Experiment gives Fe1 La1 O3 (orthorhombic perovskite, Pnma) a saturation moment per atom of 0.0088 μB (single crystal, in a saturating field, weak ferromagnetic moment of canted antiferromagnet). According to r²SCAN+U, Fe1 La1 O3 in P31c, no. 159 has a total magnetic moment per atom of 0.00 Bohr magnetons per atom. According to r2SCAN, F6 Pt1 Tl1 in R-3, no. 148 has a total magnetic moment per atom of 0.00 Bohr magnetons per atom. At the r²SCAN+U level, FeScAs2O8 in P2/m shows a total magnetic moment per atom of 0.00 Bohr magnetons per atom. At the r2SCAN level, Fe2 Ga1 H4 Mn1 O8 in P2_1, no. 4 shows a total magnetic moment per atom of 0.00 Bohr magnetons per atom. At the PBE level, Au4 Zn1 in I4/m, no. 87 shows a total magnetic moment per atom of 0.00 Bohr magnetons per atom. According to r2SCAN, KPdF3 in I4/mcm has a total magnetic moment per atom of 0.00 Bohr magnetons per atom. According to PBEsol, Li4 O4 Sn1 in C2/m, no. 12 has a total magnetic moment per atom of 0.00 Bohr magnetons per atom. At the r2SCAN level, Bi1 Ca1 Cl1 O2 in I4mm, no. 107 shows a total magnetic moment per atom of 0.00 Bohr magnetons per atom. According to r²SCAN+rVV10, Ni2 Ta1 Te3 in P2_1/m, no. 11 has a total magnetic moment per atom of 0.00 Bohr magnetons per atom. At the r2SCAN level, Fe3 Ni1 O8 V2 in C2/m, no. 12 shows a total magnetic moment per atom of 0.57 Bohr magnetons per atom. According to r2SCAN, Ir4Si5 in P21/m has a total magnetic moment per atom of 0.00 Bohr magnetons per atom. According to r²SCAN+rVV10, Fe1 Ga2 Se4 in P-42m, no. 111 has a total magnetic moment per atom of 0.00 Bohr magnetons per atom. At the r2SCAN level, LiFeS2 in P1 (remark: the magnetic order is undecided) shows a total magnetic moment per atom of 0.25 Bohr magnetons per atom. At the PBE level, K2 Nb1 O6 Sb1 in Fm-3m, no. 225 shows a total magnetic moment per atom of 0.00 Bohr magnetons per atom. According to r²SCAN+rVV10, F4 Hg1 Tl2 in Cmmm, no. 65 has a total magnetic moment per atom of 0.00 Bohr magnetons per atom. At the r2SCAN level, anti-K2NiF4-type Ca4As2O shows a total magnetic moment per atom of 0.00 Bohr magnetons per atom. At the r2SCAN level, F5 Mo2 Na1 O1 in C2, no. 5 shows a total magnetic moment per atom of 0.00 Bohr magnetons per atom. According to r2SCAN, Ba2 N3 Ta1 in Cmc2_1, no. 36 has a total magnetic moment per atom of 0.00 Bohr magnetons per atom. According to r2SCAN, Ge2 Np1 Pd2 in I4/mmm, no. 139 has a total magnetic moment per atom of 0.00 Bohr magnetons per atom. According to r2SCAN, CsSrF3 in Fd-3m has a total magnetic moment per atom of 0.00 Bohr magnetons per atom. According to PBE, LiGd2Cu in Fm-3m has a total magnetic moment per atom of 0.00 Bohr magnetons per atom. At the r2SCAN level, Ag1 Pd1 Pt2 in R-3m, no. 166 shows a total magnetic moment per atom of 0.16 Bohr magnetons per atom. At the r2SCAN level, B1 C4 Co1 N4 in P4_2/mmc, no. 131 shows a total magnetic moment per atom of 0.00 Bohr magnetons per atom. According to r2SCAN, Au1 Sc2 in Pnma, no. 62 has a total magnetic moment per atom of 0.00 Bohr magnetons per atom.